Simulation summary

Formula	Space group	System	Theory	Computed minimum direct energy gap [eV]
KCO2H	Cmcm	(100) in-plane biaxial strain of +2%	AM05	4.352